DFT results

When a nanosheet of Sc2SbAsSTe5 is calculated with DFT-PBEsol, the ΔE_mix vs. isostructural 2D Sc2Sb2STe5 and 2D Sc2As2STe5 is 7.912 meV atom⁻¹.